Simulation summary

Compound; Space group; Functional; Remark; Mixing energy relative to KScSn2O6 and KScHf2O6 in the Pmm2 structure [meV atom⁻¹]
monoclinic KScHfSnO6; Pm, monoclinic; PBEsol; doubtful: it includes the strain energy of another functional's geometry; -4.064